MoCu2 (space group Fd-3m) was studied in hybrid DFT (HSE06), where its calculated E_g equals 0.00 eV.
monoclinic CaTl2I4 (space group C2/m) was studied in DFT (PBEsol), where its volume equals 40.2 Å3/atom.
Within DFT (LDA), hexagonal TiRuPt (space group P6_3/mmc) is found to have a ΔE_f of -0.63 eV/atom.
rhombohedral Pd3CuNi2In6 (space group R-3) was studied in DFT (r2SCAN), where its mean density of states in a window of roughly ±0.4 eV centred on E_F equals 0.407 states/eV per atom.
Within DFT (r2SCAN), NaSr2InI2Br4 (space group P1) (at 2 GPa) is found to have a static relative permittivity of 9.1.
tetragonal CaMgS2 (space group P4/mmm) (+3.6% biaxial strain in the (001) plane, other dimensions held) was studied in TASK, where its calculated E_g equals 4.32 eV.
tetragonal ordered Cd0.25Hg0.5Zn0.25Te (space group I-4) was studied in r2SCAN+D3(BJ)-ATM, where its electron effective mass m* equals 0.04 m_e.
Within RPA@r2SCAN, full-Heusler TiRu2Al (remark: doubtful: it includes the strain energy of another functional's geometry) is found to have a ΔE_f of -0.75 eV/atom.